Simulation summary

Ag16Al15SbTe8S24 (P1), no spin by r2SCANh → formation energy per atom -0.76 eV/atom
Li₃TaSe₄ (P-43m, no. 215) by r2SCAN+rVV10 → volume 29.6 Å^3/atom